DFT results

When the band of the antisymmetric C-H stretch of CH3 bonded to Al (2 modes per cell) at the reacting site before the step Cl* + AlMe2* → AlMe2Cl (earlier: AlMe2Cl monomer dissociates at its bond to Cl) on clean (111) surface of rhodium (cell area 1.0 nm²) is calculated with DFT (PBEsol) (remark: not checked against measurements), the surface-normal component of the infrared intensity per cell is 0.0 km/mol.